Computed values

Within r2SCAN+D3(BJ), SiP (silicon monophosphide) (space group R3m) is found to have a ΔE relative to R-3m of 0.41 meV per atom.

Within WC, LiCdPTe4 (space group I-4) (-2.4% uniaxial deformation along [110]) is found to have a calculated band gap of 0.7 eV.